transition state in the aqueous cleavage of the Hf-O bond of Hf(OH)3-OAl(OH)2(H2O) (a cluster model of doped or mixed HfO2) by water, 3 further explicit waters, in pure water, hydrolysis; at this point: Hf-O breaks / ωB97M-V/SMD//B3LYP-D4 / Wiberg index of the scissile Hf–O bond to the leaving group 0.11
the transition state in the aqueous cleavage of the Hf-O bond of Hf(OH)3-OHf(OH)3 (a cluster model of HfO2) by acid hydrolysis with H3O⁺, 2 further explicit waters, etchant at 1 mol/L, hydrolysis; at this point: Hf-O breaks / ωB97M-V/SMD//B3LYP-D4 / Wiberg index of the scissile Hf–O bond to the leaving group 0.07 / IAO-derived charge of the hafnium center 1.90 e / net atomic charge of the leaving O from IAO population analysis -0.80 e
first transition state in the aqueous cleavage of the Hf-O bond of Hf(OH)3-OY(OH)2(H2O) (a cluster model of doped or mixed HfO2) by H3PO4, 3 further explicit waters, etchant at 1 mol/L, a path on which the metal first binds the new group; at this point: Hf-O forms / ωB97M-V/SMD//B3LYP-D4 / Wiberg index of the scissile Hf–O bond to the leaving group 0.57 / IAO-derived charge of the hafnium center 1.82 e / net atomic charge of the leaving O from IAO population analysis -0.80 e / Hf-O Wiberg bond order (forming bond) 0.06
second TS of Hf-O bond breaking in the Hf-silicate model cluster HfF3-OSi(OH)3 by HCl in aqueous solution, 3 further explicit waters, etchant at 1 mol/L, its parts already together, a path on which the metal first binds the new group; at this point: H transfer / ωB97M-V/SMD//B3LYP-D4 / Wiberg index of the scissile Hf–O bond to the leaving group 0.46 / IAO-derived charge of the hafnium center 1.77 e / net atomic charge of the leaving O from IAO population analysis -0.94 e